Computed values

YMn3Ni2 in P6/mmm | PBEsol+SOC (remark: not the ground state) | density of states within about 0.2 eV of the Fermi level 1.345 states/eV per atom | largest spin moment on one atom 0.980 μB | largest orbital moment on one atom, in size 0.024 μB